DFT results

According to DFT (r2SCAN), the (001) surface of triclinic disilver dimolybdate (outermost layer Ag, subsurface O) has a surface energy γ of 0.4 J m-2.

According to hybrid DFT (HSE06), the Ga(As)–Si(As) center in cubic gallium monoarsenide has a charge-state transition level (0/+1) referenced to the VBM of 0.09 eV, a charge-state transition level (0/+1) under the CBM of 1.26 eV, a charge-state transition level (-1/0) referenced to the VBM of 0.31 eV, a charge-state transition level (-1/0) under the CBM of 1.04 eV, a charge-state transition level (-2/-1) referenced to the VBM of 0.85 eV and a charge-state transition level (-2/-1) under the CBM of 0.50 eV.